Relaxed structures from a DFT study of C on Si's site at the C core of the basal 30° Shockley partial in SiC (P63mc)

They can include metastable forms and reference structures, such as a clean host or a free molecule. Learned potentials proposed many of the starting structures, and made any amorphous part.

The defect in the dipole's cell (C449Si447, charge +2), relaxed in r2SCAN:
896
Lattice="19.1785 -20.1684 -0.681 18.2296 20.1684 0.7312 0 0 12.3107" pbc="T T T"
C 20.72 -0.312 0.029
Si 11.855 0.251 0.027
Si 17.137 0.308 0.036
Si 20.816 -2.202 0.144
C 15.384 -0.333 0.085
C 17.271 -17.958 0.182
Si 20.84 -17.334 0.188
C 20.889 -15.444 0.244
C 20.895 -5.352 0.247
Si 19.1 -4.73 0.234
C 19.052 -2.833 0.165
C 24.449 -2.793 0.2
Si 15.463 -2.221 0.185
Si 26.233 -2.171 0.234
C 15.554 -15.434 0.278
Si 19.118 -14.809 0.254
C 19.142 -12.914 0.287
C 24.503 -12.932 0.312
Si 15.588 -12.283 0.322
Si 20.928 -12.292 0.289
C 15.591 -10.401 0.324
C 20.932 -10.399 0.302
Si 17.368 -9.77 0.301
Si 22.714 -9.768 0.323
C 17.358 -7.877 0.285
C 22.705 -7.863 0.319
Si 15.577 -7.257 0.3
Si 20.916 -7.247 0.286
C 15.552 -5.372 0.272
Si 13.767 -4.752 0.31
Si 24.474 -4.704 0.284
C 13.695 -2.862 0.256
Si 10.237 -2.326 0.31
C 13.806 -12.903 0.362
C 10.257 -10.39 0.429
C 26.288 -10.408 0.383
Si 12.036 -9.768 0.376
Si 28.072 -9.778 0.448
C 12.033 -7.888 0.357
Si 10.257 -7.272 0.414
Si 26.284 -7.226 0.391
C 10.255 -5.395 0.413
C 26.28 -5.307 0.36
C 28.067 -7.861 0.473
Si 8.48 -4.779 0.499
Si 29.892 -4.712 0.533
C 8.486 -2.907 0.547
C 31.67 -5.35 0.588
C 29.927 -2.797 0.585
Si 5.018 -2.223 0.643
Si 8.671 0.234 0.573
C 3.233 -2.845 0.658
Si 31.749 -2.201 0.673
C 5.078 -0.33 0.744
C 31.845 -0.298 0.813
Si 3.33 0.309 0.772
Si 35.424 0.321 0.826
Si 30.13 0.376 0.867
C 3.429 2.199 0.868
Si 7.056 2.778 0.934
Si 33.749 2.849 0.95
C 8.855 2.102 0.984
C 30.209 2.246 1.012
C 7.094 4.677 0.993
Si 5.307 5.332 0.961
Si 7.114 7.852 1.038
Si 28.5 2.946 1.146
Si 10.699 5.289 1.119
Si 32.025 5.381 1.063
C 10.691 7.206 1.121
C 28.479 4.795 1.166
Si 26.705 5.424 1.25
C 26.709 7.294 1.237
Si 12.473 7.846 1.204
Si 28.487 7.911 1.175
C 12.465 9.75 1.213
Si 24.928 10.407 1.229
C 24.934 12.288 1.222
Si 12.473 12.916 1.242
C 24.997 2.267 1.336
C 12.498 4.677 1.258
C 23.182 4.756 1.332
Si 16.075 5.348 1.329
Si 21.399 5.378 1.35
C 16.053 7.244 1.284
C 21.385 7.267 1.314
Si 17.827 7.876 1.306
Si 23.153 7.903 1.289
C 17.819 9.765 1.293
C 23.152 9.779 1.268
Si 14.249 10.386 1.259
Si 19.597 10.4 1.294
C 14.253 12.29 1.278
C 19.605 12.293 1.3
Si 17.83 12.914 1.306
Si 23.162 12.913 1.27
C 17.854 14.804 1.335
C 23.181 14.795 1.298
Si 16.084 15.435 1.331
Si 21.417 15.432 1.333
C 14.34 2.187 1.426
C 19.706 2.214 1.438
Si 12.523 2.779 1.355
Si 17.913 2.836 1.433
Si 23.208 2.877 1.388
C 17.866 4.724 1.363
C 16.133 17.332 1.39
Si 17.928 17.962 1.409
Si 19.802 0.32 1.546
Si 25.09 0.393 1.488
C 18.001 19.858 1.487
C 18.056 -0.323 1.58
C 23.379 -0.295 1.556
Si 14.442 0.297 1.599
C 19.933 -17.961 1.713
Si 18.173 -17.328 1.73
C 16.375 -2.845 1.728
C 21.735 -2.82 1.704
Si 18.136 -2.212 1.688
Si 23.504 -2.19 1.705
C 12.65 -0.353 1.687
C 18.217 -15.44 1.787
Si 16.452 -14.802 1.817
Si 21.796 -14.817 1.793
C 21.819 -12.918 1.825
Si 18.254 -12.288 1.831
Si 23.608 -12.299 1.848
C 18.259 -10.401 1.838
Si 20.038 -9.769 1.838
C 14.693 -7.88 1.848
C 20.028 -7.871 1.826
Si 18.244 -7.252 1.818
C 18.219 -5.363 1.783
C 23.581 -5.336 1.823
Si 16.431 -4.738 1.794
Si 21.778 -4.721 1.781
C 27.191 -2.743 1.838
Si 12.816 -2.233 1.806
C 16.471 -12.911 1.851
Si 12.925 -12.271 1.911
C 12.926 -10.397 1.906
C 23.61 -10.399 1.868
Si 14.702 -9.768 1.867
Si 25.393 -9.769 1.913
C 25.387 -7.853 1.92
Si 12.913 -7.263 1.885
Si 23.596 -7.238 1.862
C 12.892 -5.379 1.87
Si 11.114 -4.755 1.944
Si 27.184 -4.683 1.91
C 11.062 -2.834 1.939
Si 9.366 -9.765 1.976
C 9.367 -7.889 1.962
Si 7.592 -7.27 2.024
Si 28.966 -7.237 2.029
C 7.602 -5.398 2.048
C 28.973 -5.321 2.043
Si 5.843 -4.748 2.106
Si 32.583 -4.727 2.149
Si 7.669 -2.258 2.123
Si 29.017 -2.189 2.116
C 5.881 -2.856 2.165
C 32.627 -2.824 2.21
Si 2.358 -2.21 2.21
C 7.832 -0.369 2.189
Si 34.434 -2.205 2.253
C 2.421 -0.315 2.288
C 29.15 -0.274 2.349
C 34.509 -0.307 2.348
Si 0.671 0.318 2.308
Si 6.031 0.284 2.273
Si 32.759 0.334 2.376
C 6.128 2.171 2.441
Si 4.348 2.817 2.425
C 32.844 2.22 2.482
C 4.396 4.71 2.483
Si 9.783 2.721 2.617
Si 31.108 2.875 2.556
C 9.792 4.641 2.623
C 31.125 4.753 2.607
Si 8.003 5.303 2.557
C 8.009 7.217 2.582
C 27.592 2.335 2.71
Si 29.372 5.419 2.692
C 29.374 7.29 2.702
Si 9.794 7.842 2.65
C 9.788 9.751 2.677
Si 11.57 10.385 2.743
Si 27.603 0.541 2.758
C 25.825 4.793 2.811
Si 13.395 5.325 2.799
C 13.376 7.227 2.759
C 24.044 7.285 2.827
Si 15.154 7.863 2.81
Si 20.492 7.888 2.85
Si 25.816 7.912 2.782
C 15.145 9.758 2.805
C 20.488 9.772 2.831
C 25.817 9.782 2.76
Si 16.926 10.393 2.829
Si 22.263 10.407 2.812
C 11.569 12.298 2.767
C 16.933 12.291 2.84
C 22.271 12.293 2.812
Si 15.154 12.912 2.826
Si 20.498 12.917 2.839
C 11.608 2.133 2.898
C 22.356 2.23 2.945
Si 25.819 2.937 2.854
C 15.192 4.711 2.869
C 20.527 4.736 2.901
Si 18.742 5.362 2.895
Si 24.045 5.407 2.856
C 18.722 7.255 2.852
C 15.177 14.808 2.855
C 20.521 14.803 2.868
Si 18.754 15.435 2.883
C 18.801 17.329 2.937
C 17.038 2.204 2.982
Si 15.237 2.822 2.953
Si 20.568 2.85 2.963
C 15.399 -0.335 3.132
C 20.703 -0.313 3.103
C 26.037 -0.268 3.083
Si 17.144 0.309 3.094
Si 22.442 0.338 3.068
C 19.042 -2.834 3.243
Si 20.806 -2.203 3.221
C 17.27 -17.957 3.258
Si 20.84 -17.334 3.264
C 20.889 -15.444 3.321
Si 19.118 -14.808 3.331
C 15.558 -5.375 3.349
C 20.892 -5.354 3.325
Si 19.096 -4.73 3.312
C 13.731 -2.866 3.336
C 24.442 -2.796 3.279
Si 15.48 -2.222 3.261
Si 26.224 -2.168 3.319
Si 11.788 0.253 3.295
C 15.553 -15.433 3.354
C 13.806 -12.901 3.439
C 19.141 -12.914 3.365
C 24.5 -12.926 3.389
Si 15.588 -12.284 3.398
Si 20.927 -12.291 3.366
C 15.592 -10.402 3.399
C 20.931 -10.399 3.379
Si 17.369 -9.77 3.379
Si 22.713 -9.768 3.401
C 12.034 -7.89 3.436
C 17.36 -7.878 3.362
C 22.704 -7.864 3.397
Si 15.58 -7.259 3.378
Si 20.915 -7.247 3.364
C 26.278 -5.309 3.44
Si 13.777 -4.756 3.388
Si 24.471 -4.705 3.364
C 10.257 -10.386 3.506
C 26.288 -10.407 3.461
Si 12.037 -9.769 3.453
Si 28.071 -9.777 3.526
Si 10.256 -7.278 3.489
Si 26.283 -7.226 3.47
C 10.251 -5.407 3.498
C 28.067 -7.86 3.55
Si 8.478 -4.786 3.589
Si 29.89 -4.706 3.613
Si 10.226 -2.316 3.615
C 31.668 -5.347 3.665
C 8.475 -2.916 3.653
C 3.225 -2.844 3.735
C 29.92 -2.789 3.666
Si 5.005 -2.221 3.721
Si 31.742 -2.196 3.752
C 5.085 -0.328 3.788
Si 3.333 0.31 3.829
Si 8.595 0.262 3.838
C 31.829 -0.293 3.893
Si 35.423 0.322 3.9
C 3.429 2.2 3.943
Si 30.102 0.379 3.987
Si 7.038 2.8 4.02
Si 33.747 2.85 4.027
Si 5.301 5.339 4.039
C 8.813 2.137 4.082
C 30.197 2.252 4.092
C 7.083 4.692 4.072
Si 32.024 5.383 4.141
Si 7.112 7.854 4.116
C 10.218 -0.507 4.168
Si 28.48 2.952 4.248
C 28.48 4.805 4.242
Si 10.7 5.292 4.194
C 10.691 7.208 4.198
C 12.504 4.685 4.33
Si 26.705 5.429 4.329
C 26.708 7.299 4.314
Si 12.474 7.847 4.282
Si 28.486 7.914 4.251
C 12.466 9.75 4.291
C 23.151 9.78 4.346
Si 14.249 10.386 4.337
Si 24.927 10.407 4.308
C 24.933 12.285 4.302
Si 12.472 12.918 4.32
Si 23.162 12.913 4.347
C 24.986 2.26 4.413
Si 12.537 2.794 4.426
C 17.865 4.724 4.441
C 23.18 4.757 4.41
Si 16.074 5.347 4.408
Si 21.398 5.378 4.427
C 16.053 7.244 4.362
C 21.384 7.267 4.391
Si 17.827 7.876 4.384
Si 23.151 7.904 4.367
C 17.819 9.765 4.37
Si 19.597 10.401 4.372
C 14.252 12.291 4.356
C 19.606 12.294 4.378
Si 17.83 12.914 4.384
C 17.855 14.805 4.413
C 23.179 14.794 4.375
Si 16.085 15.436 4.409
Si 21.415 15.432 4.411
C 14.358 2.19 4.498
C 19.704 2.214 4.518
Si 17.911 2.835 4.513
Si 23.208 2.874 4.466
C 16.134 17.333 4.465
Si 17.93 17.962 4.487
C 23.346 -0.295 4.617
Si 19.793 0.319 4.626
Si 25.066 0.373 4.568
C 18 19.858 4.564
C 18.041 -0.322 4.662
Si 14.535 0.297 4.665
C 19.935 -17.962 4.79
Si 18.173 -17.329 4.806
C 16.371 -2.842 4.818
C 21.727 -2.824 4.779
Si 18.133 -2.211 4.771
Si 23.492 -2.186 4.78
C 12.846 -0.367 4.75
C 18.217 -15.44 4.864
Si 16.452 -14.802 4.895
Si 21.792 -14.813 4.871
C 16.47 -12.911 4.929
C 21.817 -12.915 4.904
Si 18.254 -12.288 4.909
Si 23.607 -12.298 4.927
C 18.258 -10.401 4.917
C 23.609 -10.399 4.947
Si 14.708 -9.773 4.944
Si 20.038 -9.769 4.916
C 14.704 -7.891 4.926
C 20.027 -7.872 4.904
Si 18.243 -7.253 4.896
Si 23.595 -7.239 4.94
C 12.925 -5.415 4.949
C 18.218 -5.363 4.862
C 23.579 -5.339 4.9
Si 16.428 -4.737 4.875
Si 21.776 -4.723 4.858
C 27.19 -2.741 4.913
Si 12.867 -2.259 4.893
Si 12.926 -12.267 4.989
C 12.928 -10.394 4.984
Si 25.393 -9.769 4.991
C 9.369 -7.883 5.045
C 25.386 -7.853 4.999
Si 12.929 -7.281 4.964
Si 11.153 -4.829 5.033
Si 27.185 -4.677 4.988
Si 9.367 -9.762 5.056
Si 7.592 -7.271 5.105
Si 28.966 -7.235 5.106
C 7.594 -5.401 5.13
C 28.973 -5.321 5.121
C 11.162 -2.999 5.062
Si 5.834 -4.753 5.186
Si 32.584 -4.727 5.226
C 5.85 -2.868 5.245
Si 7.607 -2.247 5.204
Si 29.015 -2.161 5.207
C 32.631 -2.825 5.283
Si 2.367 -2.21 5.293
Si 34.436 -2.204 5.328
C 7.616 -0.355 5.292
C 2.44 -0.315 5.365
C 34.516 -0.307 5.419
Si 0.679 0.316 5.384
Si 5.93 0.302 5.366
Si 32.769 0.335 5.449
C 29.141 -0.258 5.473
C 6.101 2.187 5.521
Si 4.336 2.83 5.505
C 32.845 2.222 5.557
Si 31.105 2.876 5.632
C 4.389 4.719 5.562
Si 8.004 5.306 5.633
Si 9.8 2.738 5.684
C 9.798 4.65 5.7
C 31.126 4.756 5.684
C 8.009 7.218 5.66
Si 9.794 7.841 5.729
C 27.585 2.376 5.782
Si 29.375 5.43 5.764
C 13.374 7.224 5.839
C 29.376 7.299 5.777
C 9.788 9.751 5.755
C 25.818 9.785 5.84
Si 11.57 10.386 5.82
C 11.569 12.298 5.845
C 10.241 -0.508 5.908
Si 25.829 2.941 5.917
C 25.82 4.801 5.886
Si 13.392 5.319 5.882
Si 24.045 5.409 5.932
C 18.723 7.255 5.93
C 24.043 7.288 5.904
Si 15.153 7.862 5.889
Si 20.493 7.888 5.928
Si 25.816 7.915 5.86
C 15.144 9.757 5.883
C 20.488 9.772 5.909
Si 16.926 10.393 5.906
Si 22.264 10.408 5.89
C 16.932 12.291 5.918
C 22.273 12.295 5.892
Si 15.154 12.912 5.904
Si 20.499 12.917 5.918
C 15.178 14.807 5.932
C 20.523 14.804 5.948
C 11.638 2.152 5.955
C 22.358 2.229 6.025
Si 15.233 2.821 6.035
Si 20.571 2.85 6.042
C 15.19 4.71 5.951
C 20.528 4.736 5.979
Si 18.743 5.362 5.972
Si 18.756 15.436 5.962
C 18.805 17.331 6.018
C 25.944 -0.287 6.089
Si 22.443 0.336 6.142
Si 27.58 0.558 6.138
C 17.036 2.204 6.065
C 15.396 -0.332 6.245
C 20.705 -0.314 6.183
Si 11.868 0.265 6.2
Si 17.144 0.31 6.194
C 17.27 -17.958 6.334
Si 20.839 -17.334 6.344
C 19.048 -2.835 6.32
Si 20.809 -2.204 6.299
C 15.553 -15.433 6.432
C 20.888 -15.444 6.399
Si 19.117 -14.809 6.409
C 19.141 -12.914 6.443
Si 20.927 -12.292 6.445
C 17.359 -7.878 6.442
Si 20.915 -7.248 6.442
C 15.556 -5.373 6.432
C 20.893 -5.355 6.403
Si 19.099 -4.731 6.389
Si 24.468 -4.706 6.44
C 24.428 -2.804 6.354
Si 15.476 -2.22 6.361
Si 26.201 -2.152 6.373
C 13.805 -12.901 6.517
C 24.502 -12.93 6.467
Si 15.587 -12.283 6.477
C 15.591 -10.401 6.48
C 20.931 -10.399 6.458
C 26.288 -10.408 6.539
Si 12.037 -9.767 6.533
Si 17.369 -9.77 6.457
Si 22.713 -9.768 6.48
C 12.033 -7.887 6.515
C 22.704 -7.864 6.476
Si 15.579 -7.257 6.457
Si 26.283 -7.223 6.548
C 26.278 -5.305 6.518
Si 13.772 -4.752 6.475
C 13.717 -2.862 6.452
C 10.258 -10.389 6.584
Si 28.071 -9.777 6.604
C 28.067 -7.859 6.628
Si 10.256 -7.273 6.581
C 10.253 -5.398 6.593
Si 10.24 -2.297 6.558
C 31.672 -5.35 6.742
Si 8.483 -4.775 6.655
Si 29.896 -4.707 6.688
C 8.488 -2.901 6.694
C 29.936 -2.799 6.739
Si 8.666 0.254 6.743
C 3.238 -2.844 6.826
Si 5.025 -2.223 6.817
Si 31.756 -2.196 6.827
C 5.076 -0.33 6.903
Si 3.329 0.309 6.928
C 31.875 -0.296 6.967
Si 35.424 0.321 6.976
Si 30.15 0.354 7.037
C 3.427 2.2 7.024
C 8.846 2.116 7.141
Si 7.051 2.785 7.09
Si 33.748 2.849 7.103
C 7.091 4.682 7.148
Si 5.305 5.334 7.116
C 30.202 2.247 7.166
Si 32.024 5.383 7.218
Si 7.113 7.853 7.194
Si 28.487 2.984 7.296
C 28.49 4.831 7.318
Si 10.698 5.288 7.277
C 10.691 7.205 7.278
Si 28.488 7.912 7.329
C 12.497 4.674 7.416
Si 26.709 5.431 7.402
C 16.054 7.244 7.439
C 26.709 7.301 7.391
Si 12.473 7.846 7.36
Si 23.152 7.903 7.445
C 12.465 9.75 7.369
C 17.819 9.765 7.448
C 23.152 9.78 7.425
Si 14.249 10.386 7.415
Si 19.597 10.401 7.449
Si 24.928 10.408 7.388
C 14.253 12.29 7.433
C 24.934 12.288 7.385
Si 12.474 12.917 7.398
Si 23.163 12.914 7.429
C 25 2.254 7.489
Si 12.52 2.772 7.513
Si 23.217 2.871 7.542
C 17.867 4.725 7.519
C 23.183 4.754 7.487
Si 16.076 5.348 7.486
Si 21.4 5.377 7.505
C 21.385 7.266 7.469
Si 17.828 7.876 7.462
C 19.605 12.293 7.455
Si 17.83 12.914 7.461
C 17.854 14.805 7.49
C 23.183 14.796 7.462
Si 16.084 15.436 7.486
Si 21.418 15.432 7.494
C 16.132 17.334 7.542
Si 25.068 0.36 7.627
C 14.341 2.186 7.582
C 19.708 2.215 7.596
Si 17.915 2.837 7.59
Si 17.928 17.962 7.564
C 18.001 19.858 7.639
C 18.062 -0.323 7.741
C 23.348 -0.299 7.71
Si 19.806 0.321 7.707
Si 18.146 -2.211 7.848
C 12.671 -0.356 7.838
Si 14.453 0.295 7.757
C 19.932 -17.961 7.868
Si 18.172 -17.329 7.885
C 18.216 -15.44 7.942
Si 21.796 -14.818 7.948
C 18.223 -5.364 7.941
Si 21.777 -4.723 7.937
C 16.392 -2.846 7.893
C 21.728 -2.824 7.86
Si 23.495 -2.189 7.858
Si 16.451 -14.802 7.972
C 16.47 -12.912 8.007
C 21.82 -12.919 7.981
Si 18.254 -12.289 7.987
Si 23.609 -12.3 8.004
C 18.259 -10.401 7.995
C 23.61 -10.4 8.024
Si 14.702 -9.765 8.022
Si 20.038 -9.769 7.994
C 14.69 -7.875 8.004
C 20.029 -7.872 7.983
Si 12.908 -7.255 8.042
Si 18.245 -7.253 7.974
Si 23.595 -7.238 8.019
C 12.882 -5.366 8.03
C 23.58 -5.338 7.981
Si 16.436 -4.738 7.952
C 27.205 -2.722 7.981
Si 12.791 -2.231 8
Si 12.926 -12.268 8.068
C 12.927 -10.396 8.062
Si 9.365 -9.771 8.132
Si 25.394 -9.769 8.069
C 9.364 -7.9 8.119
C 25.387 -7.853 8.076
Si 11.096 -4.725 8.135
Si 27.19 -4.668 8.061
Si 7.596 -7.263 8.185
Si 28.966 -7.234 8.183
C 7.612 -5.384 8.213
C 28.975 -5.321 8.197
Si 5.853 -4.746 8.268
Si 32.585 -4.729 8.304
C 5.924 -2.855 8.341
C 10.989 -2.779 8.273
Si 7.731 -2.251 8.293
Si 29.052 -2.171 8.279
C 7.825 -0.365 8.34
C 32.633 -2.827 8.364
Si 2.357 -2.21 8.369
Si 34.438 -2.204 8.408
C 2.419 -0.315 8.444
Si 6.029 0.283 8.428
C 34.524 -0.308 8.503
Si 0.669 0.317 8.463
Si 32.778 0.331 8.53
Si 27.646 0.553 8.516
C 29.28 -0.294 8.574
C 6.13 2.169 8.597
C 32.85 2.22 8.635
Si 4.349 2.815 8.581
C 4.397 4.709 8.639
Si 31.109 2.873 8.702
Si 8.004 5.299 8.712
C 8.009 7.214 8.738
Si 9.783 2.711 8.771
C 9.793 4.633 8.78
C 31.128 4.754 8.762
Si 29.377 5.429 8.845
Si 9.794 7.841 8.806
C 9.788 9.75 8.832
C 27.625 2.372 8.862
C 13.376 7.225 8.915
C 29.377 7.298 8.861
Si 25.816 7.91 8.937
C 25.817 9.779 8.918
Si 11.57 10.385 8.898
C 11.57 12.297 8.922
Si 25.854 2.932 8.988
C 15.192 4.71 9.025
C 25.829 4.794 8.961
Si 13.394 5.321 8.955
Si 24.051 5.404 9.008
C 18.723 7.255 9.008
C 24.044 7.284 8.981
Si 15.154 7.862 8.966
Si 20.493 7.887 9.005
C 15.145 9.757 8.96
C 20.487 9.771 8.987
Si 16.926 10.393 8.984
Si 22.263 10.406 8.968
C 16.933 12.29 8.995
C 22.27 12.292 8.969
Si 15.155 12.911 8.982
Si 20.498 12.916 8.995
C 15.179 14.807 9.01
C 20.52 14.802 9.025
Si 18.753 15.435 9.039
C 11.596 2.103 9.054
C 17.038 2.205 9.138
C 22.362 2.229 9.103
Si 15.236 2.821 9.109
Si 20.573 2.85 9.12
C 20.529 4.736 9.057
Si 18.743 5.361 9.05
C 18.799 17.33 9.094
C 26.076 -0.246 9.198
Si 22.453 0.339 9.227
C 15.406 -0.335 9.289
C 20.712 -0.313 9.271
Si 17.149 0.31 9.252
C 17.271 -17.959 9.414
Si 20.841 -17.335 9.42
C 19.05 -2.833 9.403
C 24.451 -2.789 9.428
Si 15.489 -2.221 9.417
Si 20.813 -2.203 9.38
Si 11.776 0.197 9.424
C 15.554 -15.434 9.511
C 20.889 -15.445 9.477
Si 19.118 -14.809 9.486
C 19.141 -12.914 9.52
C 24.503 -12.932 9.545
Si 20.928 -12.292 9.522
C 20.932 -10.4 9.535
Si 17.369 -9.77 9.534
C 17.359 -7.878 9.518
Si 15.579 -7.257 9.533
Si 20.916 -7.247 9.521
C 15.559 -5.374 9.505
C 20.895 -5.354 9.483
Si 13.78 -4.75 9.542
Si 19.1 -4.73 9.469
Si 24.477 -4.699 9.515
C 13.746 -2.864 9.491
Si 26.235 -2.136 9.45
C 13.806 -12.902 9.595
Si 15.587 -12.283 9.554
C 15.591 -10.4 9.555
C 26.289 -10.409 9.616
Si 12.038 -9.771 9.608
Si 22.714 -9.769 9.557
C 12.033 -7.893 9.591
C 22.705 -7.864 9.553
Si 10.254 -7.294 9.642
Si 26.285 -7.223 9.623
C 10.249 -5.439 9.646
C 26.282 -5.303 9.591
C 10.257 -10.389 9.664
Si 28.071 -9.777 9.681
C 28.067 -7.86 9.705
Si 8.519 -4.76 9.743
C 31.674 -5.354 9.82
Si 29.897 -4.715 9.767
C 8.684 -2.856 9.811
C 29.939 -2.811 9.823
C 10.209 -2.318 9.832
C 3.232 -2.844 9.89
Si 5.017 -2.22 9.875
Si 31.758 -2.197 9.909
C 5.084 -0.328 9.943
Si 8.611 0.202 9.979
Si 3.332 0.31 9.984
C 31.879 -0.298 10.06
Si 35.426 0.32 10.059
Si 30.154 0.359 10.095
C 3.43 2.199 10.098
C 10.202 -0.715 10.231
C 8.839 2.09 10.238
C 30.22 2.241 10.248
Si 7.051 2.777 10.175
Si 33.749 2.849 10.181
C 7.092 4.676 10.228
Si 5.307 5.331 10.195
Si 10.7 5.286 10.349
Si 32.025 5.382 10.295
Si 7.114 7.851 10.272
Si 28.508 2.95 10.36
C 28.488 4.804 10.402
C 10.692 7.204 10.353
Si 12.473 7.845 10.437
Si 28.487 7.911 10.409
C 12.465 9.749 10.446
C 12.502 4.675 10.482
Si 26.712 5.423 10.478
C 16.053 7.243 10.517
C 21.386 7.266 10.547
C 26.71 7.295 10.47
Si 17.827 7.875 10.539
Si 23.153 7.902 10.522
C 17.819 9.764 10.526
C 23.152 9.778 10.502
Si 14.249 10.385 10.492
Si 19.597 10.4 10.527
Si 24.928 10.406 10.463
C 14.254 12.288 10.511
C 19.605 12.292 10.533
C 24.933 12.286 10.457
Si 12.475 12.915 10.475
Si 17.829 12.914 10.54
Si 23.161 12.912 10.502
C 23.18 14.793 10.53
C 25.005 2.269 10.562
Si 12.531 2.777 10.578
Si 23.216 2.876 10.617
C 17.865 4.723 10.597
C 23.185 4.756 10.564
Si 16.074 5.346 10.563
Si 21.401 5.378 10.582
C 17.854 14.804 10.569
Si 16.085 15.435 10.564
Si 21.417 15.432 10.566
C 16.133 17.333 10.622
Si 17.928 17.962 10.643
Si 25.114 0.395 10.68
C 14.355 2.187 10.651
C 19.706 2.214 10.674
Si 17.911 2.834 10.668
C 18.002 19.857 10.722
C 18.045 -0.321 10.821
C 23.395 -0.293 10.788
Si 14.528 0.295 10.813
Si 19.798 0.32 10.786
C 19.935 -17.962 10.946
C 21.741 -2.819 10.937
Si 18.138 -2.21 10.927
Si 23.512 -2.187 10.934
C 12.836 -0.367 10.888
Si 18.174 -17.33 10.963
C 18.217 -15.441 11.02
Si 21.794 -14.815 11.026
C 18.219 -5.363 11.018
Si 16.43 -4.736 11.029
Si 21.782 -4.72 11.013
C 11.057 -2.95 11.01
C 16.378 -2.842 10.97
Si 12.827 -2.256 11.001
Si 16.452 -14.802 11.05
C 16.471 -12.911 11.084
C 21.819 -12.917 11.059
Si 12.926 -12.271 11.146
Si 18.254 -12.288 11.065
Si 23.609 -12.301 11.082
C 12.927 -10.397 11.14
C 18.258 -10.401 11.072
C 23.61 -10.401 11.102
Si 14.705 -9.771 11.1
Si 20.038 -9.769 11.071
Si 25.394 -9.769 11.145
C 14.698 -7.886 11.081
C 20.027 -7.872 11.06
Si 12.921 -7.273 11.117
Si 18.242 -7.252 11.052
Si 23.597 -7.237 11.095
C 12.91 -5.399 11.099
C 23.584 -5.334 11.055
Si 11.13 -4.808 11.14
Si 27.187 -4.677 11.138
C 27.199 -2.735 11.064
Si 9.366 -9.766 11.211
C 9.367 -7.89 11.199
C 25.388 -7.852 11.152
Si 7.594 -7.265 11.254
Si 28.966 -7.237 11.261
C 7.603 -5.389 11.273
C 28.973 -5.325 11.275
Si 5.84 -4.753 11.335
Si 7.649 -2.248 11.348
Si 29.028 -2.188 11.342
Si 32.585 -4.73 11.382
C 5.879 -2.87 11.384
C 32.633 -2.829 11.445
Si 2.364 -2.21 11.443
C 7.615 -0.364 11.443
Si 34.438 -2.205 11.488
C 2.439 -0.315 11.52
Si 0.679 0.316 11.541
Si 5.932 0.297 11.518
C 29.18 -0.279 11.583
C 34.522 -0.309 11.586
Si 32.778 0.331 11.607
C 6.106 2.18 11.676
C 32.853 2.219 11.717
Si 4.339 2.827 11.66
C 4.392 4.715 11.717
Si 9.807 2.726 11.839
Si 31.116 2.874 11.779
C 31.128 4.752 11.842
Si 8.007 5.299 11.789
C 8.01 7.214 11.816
Si 27.62 0.539 11.898
C 27.603 2.335 11.931
C 9.799 4.642 11.854
Si 29.376 5.42 11.922
C 29.376 7.29 11.939
Si 9.794 7.84 11.883
C 9.788 9.75 11.909
C 10.238 -0.55 12.004
C 25.828 4.792 12.041
Si 13.391 5.317 12.034
C 13.374 7.223 11.992
Si 15.153 7.861 12.043
Si 25.817 7.91 12.014
C 15.144 9.756 12.038
C 25.818 9.78 11.994
Si 11.57 10.384 11.975
Si 22.263 10.407 12.045
C 11.57 12.297 12
C 22.271 12.293 12.045
C 11.638 2.143 12.114
Si 25.829 2.937 12.074
C 15.19 4.709 12.105
C 20.53 4.736 12.133
Si 18.743 5.361 12.127
Si 24.048 5.405 12.086
C 18.723 7.255 12.085
C 24.045 7.284 12.059
Si 20.493 7.888 12.083
C 20.488 9.772 12.065
Si 16.926 10.392 12.062
C 16.932 12.29 12.073
Si 15.155 12.911 12.059
Si 20.498 12.916 12.072
C 15.179 14.806 12.088
C 20.522 14.803 12.101
Si 18.755 15.435 12.116
C 17.033 2.203 12.219
C 22.364 2.23 12.178
Si 15.231 2.82 12.188
Si 20.572 2.849 12.196
C 18.803 17.33 12.172
C 26.066 -0.264 12.322
Si 22.464 0.34 12.299
